MACE-MPA-0 (machine-learned potential) gives Ge1 N2 O1 Ti1 (space group Cc, no. 9) a formation energy from the elements of -1.23 eV per atom. r2SCAN+D3(BJ) gives SrGaN (space group P4/nmm) (-1% uniaxial strain along [100]) a D(E) averaged from about 0.2 eV below to about 0.2 eV above EF of 0.166 states/eV per atom, a strain energy per atom of 0.518 meV per atom and a σ_uniaxial (tensile > 0) of -0.900 GPa. SOGGA predicts that delafossite AgInO2 (space group R-3m) (+2% uniaxial strain along [11-20], other dimensions held) has a strain energy per atom of 2.789 meV per atom and a σ_uniaxial (tensile > 0) of 3.270 GPa. PBEsol+DMFT gives WMnFeAl (space group F-43m) (+1% biaxial strain in the (001) plane) a highest long-lived on-site d-electron moment in the paramagnetic (PM) phase of 0.074 μ_B, a highest instantaneous on-site magnetic moment of the d electrons of 1.786 μ_B and a quasiparticle mass renormalisation of 1.238. r²SCAN gives PtAlSi (space group P4/nmm) (on the lattice of PtGaSi) a D(E) averaged from about 0.2 eV below to about 0.2 eV above EF of 0.314 states/eV per atom, a free-carrier plasma energy averaged over all directions of 6.525 eV, a basal-plane Drude plasma energy ħω_p of 6.954 eV, a bare c-axis plasma frequency ωp,c of 5.567 eV, a bulk resistivity × MFP, directional mean of 11.82 10⁻¹⁶ Ω m² and a ρλ perpendicular to the c-axis of 10.32 10⁻¹⁶ Ω m². PBEsol gives S2 Se1 Te1 Zn4 (space group Pm, no. 6) a calculated band gap of 0.91 eV. HSE06 predicts that La3 O1 P2 (space group Immm, no. 71) has a cell volume per atom of 23.9 Å³/atom. HSE06 gives As1 Cd1 Pt5 (space group P4/mmm, no. 123) (in the unit cell of CdPt₅P) a calculated band gap of 0.00 eV. optB88-vdW predicts that Mo1 Pt1 Rh1 Ru1 (space group Pmmm, no. 47) has a D(E) averaged from about 0.2 eV below to about 0.2 eV above EF of 1.017 states/eV per atom and a ⟨vF⟩ of 3.850 10⁵ m/s. r²SCAN gives Cd1 S2 Sn1 (space group P3̄m1, no. 164) a cell volume per atom of 22.8 Å³/atom. HSE12s+SOC predicts that As1 Cu2 La1 P1 (space group I4mm, no. 107) has a D(E) averaged from about 0.2 eV below to about 0.2 eV above EF of 0.278 states/eV per atom. PBEsol predicts that Au1 Zn3 (space group Pm3̄m, no. 221) (in the unit cell of AuNi₃) has a minimum optical phonon frequency ω_min at the Γ point (imaginary modes negative) of 134.8 cm-1.